crystal & space group & case & functional & result \\
\hline
AsInSe & Pnma & - & perturbation theory (r²SCAN) & high-frequency dielectric constant used as input to AMSET 9.5 \\
Cs2F6KSb & I4/m & - & r²SCAN, calibrated & IS (121Sb) -12.41 mm/s \\
CaKO4V & P-1 & ISPIN = 1 & HSE & cell volume per atom 16.9 A^3/atom \\
LiO8Sb3 & P2_1/c & - & r²SCAN & E_form -1.63 eV per atom \\